We ran DFT (PBEsol) on GaFe2La (P6_3/mmc, #194) (AFM stacking of FM (11-20) layers) and found that its mean density of states in a window of roughly ±0.4 eV centred on EF is 1.194 states/eV per atom, its largest atomic spin magnetic moment is 0.629 μ_B and its ΔE relative to the FM-initialized calculation is 65.88 meV per Fe atom. When Al2Cd3Sr (P6/mmm, #191) is calculated with SevenNet-0 (machine-learned potential), the G_VRH is 12.94 GPa, the E_VRH is 35.61 GPa, the elastic modulus C11 is 57.85 GPa, the elastic modulus C12 is 35.29 GPa, the elastic modulus C13 is 40.83 GPa and the elastic modulus C33 is 94.66 GPa. When Mn3MgSeSTe2 (Cm, #8) is calculated with HSE06 hybrid DFT, the calculated band gap Eg is 1.8 eV. When BiInS2 (R-3m, #166) (biaxially strained by +0.8% in the (0001) plane) is calculated with HSE06 hybrid DFT, the mean density of states in a window of roughly ±0.2 eV centred on EF is 0.121 states/eV per atom. When MoWNb (C2/m, #12) (P = 16 GPa) is calculated with r2SCAN meta-GGA (remark: doubtful: the average over energy may be far from the value at the Fermi level itself, and can even change the other way), the mean density of states in a window of roughly ±0.2 eV centred on EF is 0.445 states/eV per atom. When Zr3Co3Zn2Hg (Amm2) (Pm order with 50% unlike pairs) is calculated with r2SCAN meta-GGA, the formation energy from the elements is -0.2 eV/atom. When Np3Se4 (I-43d, #220) (ε_[001] = +2.4%, uniaxial) is calculated with r2SCAN meta-GGA, the mean density of states in a window of roughly ±0.4 eV centred on EF is 0.562 states/eV per atom, the spin polarization near EF is 74.37 % and the largest atomic spin magnetic moment is 4.106 μ_B. When Zn2MgS3 (P-3m1, #164) is calculated with DFT (PBEsol), the formation energy from the elements is -0.9 eV/atom. We ran DFT (PBEsol) on nickeline (NiAs) (P6_3/mmc, #194) (biaxially strained by +3% in the (10-10) plane) (remark: without LO-TO splitting) and found that its highest-frequency Γ mode without LO–TO splitting is 257 cm-1. We ran HSE06 hybrid DFT on RhZrLiGe (F-43m, #216) (remark: doubtful) and found that its hole conductivity effective mass (directional harmonic mean) is 0.829 mₑ. We ran DFT (PBEsol) on SnIn2ZnP4 (Amm2, #38) and found that its V/N is 24 Å3/atom. We ran HSE06 hybrid DFT on chalcopyrite CdGeAs2 (+1.5% (110) biaxial strain, out-of-plane dimension fixed) and found that its calculated direct gap Eg,dir is 0.361 eV. Experimentally, unstrained CdGeAs2 (I-42d) has a band gap of 0.53 eV (0 K). When PdS (P6_3/mmc, #194) is calculated with rVV10, the mean density of states in a window of roughly ±0.2 eV centred on EF is 0.553 states/eV per atom. When CuMoO4 (Cmcm) (+2.4% uniaxial strain along [100]) is calculated with HSE06 hybrid DFT, the magnetization M is 0.2 μB per atom. When Ga3AlNAs3 (Pmm2) is calculated with r2SCAN meta-GGA, the calculated direct gap Eg,dir is 0.267 eV. When Y6FeO12 (R-3) is calculated with HSE06 hybrid DFT, the calculated band gap Eg is 0.0 eV. We ran r2SCAN meta-GGA on ordered CdHf0.5Ti0.5O3 (R3, #146) (ε_[0001] = -3%, uniaxial) and found that its energy relative to the unstrained structure is 5.703 meV atom⁻¹ and its uniaxial stress (tension positive) is -4.639 GPa. When Mo5Ti3 (P4/mmm, #123) is calculated with RPA@r2SCAN, the formation energy from the elements is -0.1 eV/atom. We ran r2SCAN meta-GGA on Ru5Mo (Cmmm, #65) and found that its calculated band gap Eg is 0.0 eV. We ran DFT (PBEsol) on ordered Sc0.4Al0.4Ga0.2N (R-3m, #166) and found that its hole conductivity effective mass (directional harmonic mean) is 0.657 mₑ, its G_VRH is 144.0 GPa, its E_VRH is 358.0 GPa, its elastic modulus C11 is 469.3 GPa and its elastic modulus C12 is 133.1 GPa. When In3Cr2Hf3 (Immm, #71) (ferromagnetically ordered) is calculated with r2SCAN meta-GGA, the calculated band gap Eg is 0.0 eV. We ran r2SCAN+SOC on W8Ta2Ti (C2/m, #12) and found that its calculated band gap Eg is 0.0 eV. When C9H7N3 (P-1, #2) is calculated with r2SCAN+D3(BJ) (remark: doubtful), the hole conductivity effective mass (directional harmonic mean) is 4.493 mₑ. We ran SOGGA11 on Ga2InLu2N5 (I4mm, #107) and found that its electron effective mass is 0.22 mₑ. When Al5Zn3Sr2 (P-4m2, #115) (+3% (110) biaxial strain, out-of-plane dimension fixed) is calculated with r2SCAN meta-GGA, the mean NN distance is 2.806 Å, the shortest Al–neighbor distance in the first coordination shell is 2.647 Å and the d_max from Al to its first coordination shell is 2.730 Å. We ran MVS on Co2C (Pnnm, #58) (+1.6% axial strain along [001] at fixed cross-section) and found that its mean density of states in a window of roughly ±0.2 eV centred on EF is 0.962 states/eV per atom. We ran r2SCAN meta-GGA on Al2Ti (Pmmn, #59) (biaxially strained by -1.5% in the (001) plane) and found that its mean density of states in a window of roughly ±0.2 eV centred on EF is 0.656 states/eV per atom, its energy relative to the unstrained structure is 4.968 meV atom⁻¹ and its average of the two in-plane principal stresses (tension taken as positive) is -3.107 GPa. When IrCo6Ni5 (Cmmm) is calculated with r2SCAN meta-GGA, the a is 3.565 Å, the b lattice parameter is 10.28 Å, the c is 7.234 Å, the ρ is 10.52 g cm⁻³, the mean NN distance is 2.449 Å and the shortest Ir–neighbor distance in the first coordination shell is 2.507 Å. When RuO2 (P42/mnm) (-3% biaxial strain in the (001) plane, other dimensions held) is calculated with r2SCAN meta-GGA, the mean density of states in a window of roughly ±0.2 eV centred on EF is 0.461 states/eV per atom, the energy relative to the unstrained structure is 38.39 meV atom⁻¹ and the average of the two in-plane principal stresses (tension taken as positive) is -20.63 GPa. When BiFe2O (I4_1/amd, #141) is calculated with CHGNet 0.3.0 (machine-learned potential) (remark: without LO-TO splitting), the highest-frequency Γ mode without LO–TO splitting is 440 cm-1. We ran GW (G0W0@PBEsol) on Ag2HgSiS4 (Pmn21) (-4.5% biaxial strain in the (001) plane, other dimensions held) and found that its calculated direct gap Eg,dir is 1.497 eV and its median energy of optical transitions is 6.304 eV. When InLiNaSbS4 (P2/m, #10) is calculated with vdW-DF-C09, the calculated direct gap Eg,dir is 1.534 eV.